Calculated properties

transition-state theory on ωB97M-V//PBE0-D3(BJ) gives the gas-phase reaction Rh(dmap)3 + H2 → RhH(dmap)2 + Hdmap (dmap: 1-dimethylamino-2-propoxo) (remark: not checked against measurements; oxidative addition wasn't searched) a log10 of the pseudo-first-order rate coefficient (s⁻¹) at 200 °C under 100 Pa of the co-reactant of -3.8, a log10 of the pseudo-first-order rate coefficient (s⁻¹) at 300 °C under 100 Pa of the co-reactant of -2.4 and a log10 of the pseudo-first-order rate coefficient (s⁻¹) at 400 °C under 100 Pa of the co-reactant of -1.4. transition-state theory on PBE0-D3(BJ) predicts that the gas-phase reaction TaF5 + SiH4 → TaHF4 + SiH3F (remark: not checked against measurements) has a log10 of the pseudo-first-order rate coefficient (s⁻¹) at 200 °C under 100 Pa of the co-reactant of -4.9, a log10 of the pseudo-first-order rate coefficient (s⁻¹) at 300 °C under 100 Pa of the co-reactant of -3.5 and a log10 of the pseudo-first-order rate coefficient (s⁻¹) at 400 °C under 100 Pa of the co-reactant of -2.5. transition-state theory on ωB97M-V//PBE0-D3(BJ) gives the gas-phase reaction AlMe2(OiPr) + HF → AlMeF(OiPr) + CH4 (remark: not checked against measurements; the reactants first form a complex; the barrier from the reactants' complex may be much higher) a log10 of the pseudo-first-order rate coefficient (s⁻¹) at 200 °C under 100 Pa of the co-reactant of 4.5, a log10 of the pseudo-first-order rate coefficient (s⁻¹) at 300 °C under 100 Pa of the co-reactant of 4.2 and a log10 of the pseudo-first-order rate coefficient (s⁻¹) at 400 °C under 100 Pa of the co-reactant of 3.9. transition-state theory on r²SCAN-D4//PBE0-D3(BJ) predicts that the gas-phase reaction Ge(NEt2)4 + H2S → Ge(NEt2)3(SH) + HNEt2 (remark: not checked against measurements; a lower saddle may have been missed; the barrier from the reactants' complex may be much higher) has a log10 of the pseudo-first-order rate coefficient (s⁻¹) at 200 °C under 100 Pa of the co-reactant of -8.8, a log10 of the pseudo-first-order rate coefficient (s⁻¹) at 300 °C under 100 Pa of the co-reactant of -7.1 and a log10 of the pseudo-first-order rate coefficient (s⁻¹) at 400 °C under 100 Pa of the co-reactant of -5.8. transition-state theory on r²SCAN-D4//PBE0-D3(BJ) predicts that the gas-phase reaction VEt4 + H2O → VEt3(OH) + C2H6 (remark: not checked against measurements; the barrier from the reactants' complex may be much higher) has a log10 of the pseudo-first-order rate coefficient (s⁻¹) at 200 °C under 100 Pa of the co-reactant of -0.6, a log10 of the pseudo-first-order rate coefficient (s⁻¹) at 300 °C under 100 Pa of the co-reactant of -0.1 and a log10 of the pseudo-first-order rate coefficient (s⁻¹) at 400 °C under 100 Pa of the co-reactant of 0.2. transition-state theory on PBE0-D3(BJ) predicts that the gas-phase reaction Ni(MeCp)2 + H2O → Ni(MeCp)(OH) + MeCpH (remark: not checked against measurements; the saddle lies below the separated products; the barrier from the reactants' complex may be much higher) has a log10 of the pseudo-first-order rate coefficient (s⁻¹) at 200 °C under 100 Pa of the co-reactant of -7.9, a log10 of the pseudo-first-order rate coefficient (s⁻¹) at 300 °C under 100 Pa of the co-reactant of -6.1 and a log10 of the pseudo-first-order rate coefficient (s⁻¹) at 400 °C under 100 Pa of the co-reactant of -4.8. transition-state theory on CCSD(T)//ωB97M-V gives the gas-phase reaction InI3 + HF → InFI2 + HI (remark: not checked against measurements; the saddle lies below the separated products; the barrier from the reactants' complex may be much higher) a log10 of the pseudo-first-order rate coefficient (s⁻¹) at 200 °C under 100 Pa of the co-reactant of -2.6, a log10 of the pseudo-first-order rate coefficient (s⁻¹) at 300 °C under 100 Pa of the co-reactant of -1.6 and a log10 of the pseudo-first-order rate coefficient (s⁻¹) at 400 °C under 100 Pa of the co-reactant of -0.8. transition-state theory on ωB97M(2)//PBE0-D3(BJ) gives the gas-phase reaction InMe2Cl + HF → InMeFCl + CH4 (remark: not checked against measurements; the barrier from the reactants' complex may be much higher) a log10 of the pseudo-first-order rate coefficient (s⁻¹) at 200 °C under 100 Pa of the co-reactant of -0.3, a log10 of the pseudo-first-order rate coefficient (s⁻¹) at 300 °C under 100 Pa of the co-reactant of 0.3 and a log10 of the pseudo-first-order rate coefficient (s⁻¹) at 400 °C under 100 Pa of the co-reactant of 0.8. transition-state theory on r²SCAN-D4//PBE0-D3(BJ) predicts that the gas-phase reaction AlMe2(OiPr) + HF → AlMe2F + iPrOH (remark: not checked against measurements; the reactants first form a complex; the barrier from the reactants' complex may be much higher) has a log10 of the pseudo-first-order rate coefficient (s⁻¹) at 300 °C under 100 Pa of the co-reactant of 6.6 and a log10 of the pseudo-first-order rate coefficient (s⁻¹) at 400 °C under 100 Pa of the co-reactant of 6.0. transition-state theory on CCSD(T)//PBE0-D3(BJ) predicts that the gas-phase reaction WCp2H2 + NH3 → WCpH2(NH2) + CpH (remark: not checked against measurements; the saddle lies below the separated products; the barrier from the reactants' complex may be much higher) has a log10 of the pseudo-first-order rate coefficient (s⁻¹) at 200 °C under 100 Pa of the co-reactant of -19.1, a log10 of the pseudo-first-order rate coefficient (s⁻¹) at 300 °C under 100 Pa of the co-reactant of -15.3 and a log10 of the pseudo-first-order rate coefficient (s⁻¹) at 400 °C under 100 Pa of the co-reactant of -12.7. transition-state theory on r²SCAN-D4//PBE0-D3(BJ) gives the gas-phase reaction SiMe(NMe2)3 + NH3 → Si(NH2)(NMe2)3 + CH4 (remark: not checked against measurements; the barrier from the reactants' complex may be much higher) a log10 of the pseudo-first-order rate coefficient (s⁻¹) at 200 °C under 100 Pa of the co-reactant of -22.4, a log10 of the pseudo-first-order rate coefficient (s⁻¹) at 300 °C under 100 Pa of the co-reactant of -18.1 and a log10 of the pseudo-first-order rate coefficient (s⁻¹) at 400 °C under 100 Pa of the co-reactant of -15.1. transition-state theory on ωB97M-V//PBE0-D3(BJ) gives the gas-phase reaction ZrI4 + HF → ZrFI3 + HI (remark: not checked against measurements; the barrier from the reactants' complex may be much higher) a log10 of the pseudo-first-order rate coefficient (s⁻¹) at 200 °C under 100 Pa of the co-reactant of 2.9, a log10 of the pseudo-first-order rate coefficient (s⁻¹) at 300 °C under 100 Pa of the co-reactant of 3.0 and a log10 of the pseudo-first-order rate coefficient (s⁻¹) at 400 °C under 100 Pa of the co-reactant of 3.1. transition-state theory on r²SCAN-D4//PBE0-D3(BJ) predicts that the gas-phase reaction Rh(hfac)(C2H4)2 + H2 → RhH(C2H4)2 + Hhfac (hfac: hexafluoroacetylacetonato) (remark: not checked against measurements; the saddle lies below the separated products; oxidative addition wasn't searched) has a log10 of the pseudo-first-order rate coefficient (s⁻¹) at 200 °C under 100 Pa of the co-reactant of -6.6, a log10 of the pseudo-first-order rate coefficient (s⁻¹) at 300 °C under 100 Pa of the co-reactant of -4.6 and a log10 of the pseudo-first-order rate coefficient (s⁻¹) at 400 °C under 100 Pa of the co-reactant of -3.3. transition-state theory on r²SCAN-D4//PBE0-D3(BJ) gives the gas-phase reaction BF3 + NH3 → BF2(NH2) + HF (remark: not checked against measurements; the barrier from the reactants' complex may be much higher) a log10 of the pseudo-first-order rate coefficient (s⁻¹) at 200 °C under 100 Pa of the co-reactant of -3.0, a log10 of the pseudo-first-order rate coefficient (s⁻¹) at 300 °C under 100 Pa of the co-reactant of -2.0 and a log10 of the pseudo-first-order rate coefficient (s⁻¹) at 400 °C under 100 Pa of the co-reactant of -1.2. transition-state theory on PBE0-D3(BJ) gives the gas-phase reaction Ru(Me-amd)2 + H2O → Ru(OH)(Me-amd) + HMe-amd (Me-amd: N,N'-dimethylacetamidinato) (remark: not checked against measurements; the saddle lies below the separated products; the barrier from the reactants' complex may be much higher) a log10 of the pseudo-first-order rate coefficient (s⁻¹) at 200 °C under 100 Pa of the co-reactant of -4.8, a log10 of the pseudo-first-order rate coefficient (s⁻¹) at 300 °C under 100 Pa of the co-reactant of -2.3 and a log10 of the pseudo-first-order rate coefficient (s⁻¹) at 400 °C under 100 Pa of the co-reactant of -0.5. transition-state theory on ωB97M-V//PBE0-D3(BJ) predicts that the gas-phase reaction Ru(EtCp)(dmpd) + H2 → Ru(dmpd)H + EtCpH (dmpd: 2,4-dimethylpentadienyl) (remark: not checked against measurements; the saddle lies below the separated products; oxidative addition wasn't searched) has a log10 of the pseudo-first-order rate coefficient (s⁻¹) at 200 °C under 100 Pa of the co-reactant of -21.9, a log10 of the pseudo-first-order rate coefficient (s⁻¹) at 300 °C under 100 Pa of the co-reactant of -16.2 and a log10 of the pseudo-first-order rate coefficient (s⁻¹) at 400 °C under 100 Pa of the co-reactant of -12.2.